Simulation summary

1. CdHg4Zn3Te8 (Cmm2), neutral Hg interstitial, 32-atom cell, from the pure elements: PBEsol (remark: doubtful) formation energy 1.20 eV
2. Ca1 Cl1 O1, neutral vacant Cl site in a sheet, 24-atom cell: HISS (remark: doubtful) ionization energy 8.29 eV
3. TlCrVI6 (P312), (11-20) surface, 3.5 Å film: LDA+U+SOC (remark: doubtful: a label or description may not fit the structure that was computed) ionization energy 6.03 eV
4. IrPt3 (Pm-3m), (311) surface, 11.7 Å film: r²SCAN mean distance to the nearest neighbour 2.661 Å, distance between the film's outermost nuclei 10.34 Å, shortest distance between two atoms 2.552 Å
5. Ag1 Bi2 Cl1 S3 (P2₁/m, #11), (010) surface, 6.0 Å film: LDA (remark: doubtful: it includes the strain energy of another functional's geometry) surface energy 0.82 J/m2
6. L12 ScRh₃, (311) surface, 3.5 Å film: LDA (remark: doubtful: it includes the strain energy of another functional's geometry) surface energy 2.80 J/m2
7. ordered Sr₀.₈Ca₀.₂O (I4/m, #87), (001) surface, 5.1 Å film: HSE06 theoretical band gap 3.32 eV
8. La4 Mg3 Y1 (P4/mmm, #123), Ba at the La position (13-fold site), 1 in 16: r²SCAN lattice constant a 3.975 Å, lattice constant c 16.76 Å, mean distance from the doped site to its 13 nearest neighbours 3.809 Å, change in volume per atom 1.450 %
9. Rh5Ni4 (I4/mmm), (001) surface, 7.3 Å film: HSE06 theoretical band gap 0.00 eV
10. Zr3Co8Ni (Cm), neutral Zr vacancy (next to 12 Co and 4 Zr), 36-atom cell: r²SCAN density of states within about 0.4 eV of the Fermi level 0.950 states/eV per atom, spin polarisation near the Fermi level -50.24 %, net spin moment of the cell 31.68 μB, largest spin moment on one atom 1.798 μB
11. Cl6 Cu2 In1 Tl1 (R3̄, #148), Ti at the In position, 1 in 4: PET-OMat-S (machine-learned potential) substitution energy -1.76 eV
12. Hf2 S2 Se4 Ti1 (P3̄m1, #164), Nb at the Hf position, 1 in 8: r²SCAN (remark: doubtful: it includes the strain energy of another functional's geometry) substitution energy 1.92 eV
13. Pt2 Te1 (P6₃/mmc, #194), (0001) surface, 13.0 Å film: r²SCAN density of states within about 0.2 eV of the Fermi level 0.334 states/eV per atom
14. C1 In1 Zr3 (C2/m, #12), neutral vacant Zr site (14-fold site), 30-atom cell: r²SCAN mean outward shift of the defect site's first shell of neighbours -0.004 Å, largest shift of a host atom 0.458 Å
15. AuCd-type MoPt: MACE-MPA-0 (machine-learned potential) formation energy -0.33 eV/atom
16. Mg1 Sc1 Zn3 (Cmcm, #63), (001) surface, 8.7 Å film: PBEsol density of states within about 0.2 eV of the Fermi level 0.778 states/eV per atom
17. La1 Rh2 Ti2 (I4/mmm, #139), (100) surface, 4.3 Å film: AM05 work function 2.87 eV
18. ordered Ta₀.₅Nb₀.₅C (I4₁/amd, #141), (001) surface, 11.1 Å film: PET-OMAD-S (machine-learned potential) surface energy 1.56 J/m2
19. Ge1 Hf3 Si2 Zr3 (P6̄2m, #189): PBEsol density of states within about 0.4 eV of the Fermi level 0.673 states/eV per atom
20. In1 Pt1 Rh1 Sc1 (I4̄m2, #119), (100) surface, 10.7 Å film: r²SCAN surface energy 1.56 J/m2
21. Sb1 Sc1 Se3 (R3m, #160): rVV10 hole mass (harmonic mean over directions) 0.578 m_e
22. Al8 In1 Sr5 (R3̄m, #166): optB88-vdW density of states within about 0.4 eV of the Fermi level 0.457 states/eV per atom
23. Y4ScAs5 (I4/m), (100) surface, 9.0 Å film: BLYP ionization energy 3.77 eV
24. Ag2 Al1 La8 (C2/m, #12), (110) surface, 9.8 Å film: HISS theoretical band gap 0.00 eV